crystal & symmetry & case & theory & result \\
\hline
Al$_4$NSb$_3$ & I$\bar{4}$2m, #121 & under uniaxial strain of +4.5% in the [110] direction & MACE-MPA-0 (machine-learned potential) & lowest optical phonon at the zone centre (negative if imaginary) 65.31 cm⁻¹ \\
BiCuSeO & P4/nmm, #129 & ε$_{biax}$ = -0.75% in the (001) plane & r²SCAN & volume 17.2 Å³/atom \\